First-principles data

With the Bethe-Salpeter equation for an X-ray absorption spectrum (on r2SCAN's bands), we obtain for cadmium arsenate (space group P2<sub>1</sub>/c) (remark: at one of O's 8 sites) a X-ray absorption cross section at the first maximum of the oxygen K edge from the Bethe–Salpeter equation of 1.53 Mb.
Calculations on rhombohedral K<sub>2</sub>Sn<sub>2</sub>O<sub>3</sub> with the Bethe-Salpeter equation for an X-ray absorption spectrum (on r2SCAN's bands) yield a X-ray absorption cross section at the first maximum of the oxygen K edge from the Bethe–Salpeter equation of 1.70 Mb.
With the Bethe-Salpeter equation for an X-ray absorption spectrum (on r2SCAN's bands), we obtain for Ba3ZnTa2O9 (space group P-3m1) a X-ray absorption cross section at the first maximum of the oxygen K edge from the Bethe–Salpeter equation of 1.81 Mb.
With the Bethe-Salpeter equation for an X-ray absorption spectrum (on r2SCAN's bands), we obtain for hafnium tungstate (space group C2/c) (remark: at one of O's 4 sites) a X-ray absorption cross section at the first maximum of the oxygen K edge from the Bethe–Salpeter equation of 1.32 Mb.
With the Bethe-Salpeter equation for an X-ray absorption spectrum (on r2SCAN's bands), we obtain for ordered Ba<sub>0.5</sub>Sr<sub>0.5</sub>TiO<sub>3</sub> (space group I4mm) (remark: at one of O's 2 sites) a X-ray absorption cross section at the first maximum of the oxygen K edge from the Bethe–Salpeter equation of 1.73 Mb.
Calculations on PrLuO<sub>3</sub> (space group Pnma) with the Bethe-Salpeter equation for an X-ray absorption spectrum (on r2SCAN's bands) (remark: at one of O's 2 sites) yield a X-ray absorption cross section at the first maximum of the oxygen K edge from the Bethe–Salpeter equation of 2.65 Mb.